DFT results

amorphous SiO$_{2}$ film surface with an areal OH density of 4.1/nm², MoCl5 adsorbed on a full inhibitor layer of pivalic acid (bound by tBuCOOH + OH* → C5H9O2* + H2O; 2.8 per nm²), 1.45 nm² periodic slab model | optB88-vdW//r²SCAN+rVV10 (remark: not checked against measurements; one patch of a glass that a learned potential made; the slab has a lower form) | molecular adsorption energy, E(surface + molecule) − E(surface) − E(molecule) -1.11 eV